Simulation summary

According to PET-OMat-S (machine-learned potential), the point defect Ge_In in Ba2In2O5 [C2/c] (1-in-8 replacement) has a substitution energy E_sub of -0.6 eV.
At the SevenNet-l3i5 (machine-learned potential) level, Cs3NaLa2Ru2O12 [P-4m2] shows a V/N of 17 Å³ per atom.
At the GAM level, the (110) surface of K2LiGaAs2 [Cmce] (14.4 Å film) shows an IP of 3.3 eV.
At the LDA level, the neutral point defect V_F (site 1 of 3) in a sheet of Ge2SnF8 (33-atom simulation cell, with respect to the elemental phases) (remark: doubtful: it includes the strain energy of another functional's geometry) shows an energy of formation of 4.2 eV.
At the GGA-PBEsol level, a (101)-oriented CaSc2In3 surface [P4/mmm] (film thickness 13.6 Å) shows an average DOS within approximately ±0.2 eV of the Fermi level of 0.785 states/eV per atom.
At the LDA level, a neutral H interstitial in Ca2Zn3InGa4 [P-4m2] (30-atom cell) shows an average DOS within approximately ±0.4 eV of the Fermi level of 0.282 states/eV per atom.
According to MACE-MPA-0 (machine-learned potential), a (110)-oriented Y4CoAg surface [C2/c] (film thickness 13.5 Å) has an E_surf of 0.7 J m⁻².
At the HSE level, Cu2SiSe3 [Cc] shows a computed bandgap of 1.5 eV.